[ωB97M-V/SMD//B3LYP-D4] TS1 for Si–N bond cleavage in Si(NH2)3–NHSiH3 (silicon nitride cluster model) by OH⁻ in water, 3 further explicit waters, etchant at 1 mol/L, associative path; at this point: Si-O forms: Si-N Wiberg bond order (bond to the leaving group) = 0.73, IAO charge on the central Si atom = 1.71 e, leaving N atom charge (IAO) = -1.18 e, forming-bond Si–O Wiberg index = 0.17